HSE06 with spin-orbit coupling predicts that ZnInON (Pca21) has an excess of the least direct gap over the band gap by HSE06 with spin-orbit coupling of 0.00 eV and a narrowing of HSE06's band gap by spin-orbit coupling of 0.01 eV.

HSE06 with spin-orbit coupling gives NaNbSe2 (P63/mmc) an excess of the least direct gap over the band gap by HSE06 with spin-orbit coupling of 0.47 eV and a narrowing of HSE06's band gap by spin-orbit coupling of 0.01 eV.